| Formula | System | Method | Interatomic distance from Fe to the ligand's O donor atom [angstrom] | Shortest Fe–O(water) distance [angstrom] | Greatest iron–oxygen bond length to an aqua ligand [angstrom] |
|---|---|---|---|---|---|
| Fe(SO3)(H2O)5⁺ (aq) | octahedral, sextet, ligand bound by 1 O; ligand, in any protonation state: sulfite | B3LYP-D4/C-PCM with no outer waters | 1.865 | 2.063 | 2.130 |
| [Fe(H2PO2)(H2O)5]²⁺ complex in water | octahedral, sextet, ligand bound by 1 O; ligand, in any protonation state: hypophosphite | B3LYP-D4/C-PCM with no outer waters | 1.883 | 2.053 | 2.095 |
| Fe(NO3)2(H2O)4⁺ (aq) | octahedral, sextet, ligand bound by 2 O; ligand, in any protonation state: nitrate | B3LYP-D4/C-PCM with no outer waters | 2.002 | 2.040 | 2.078 |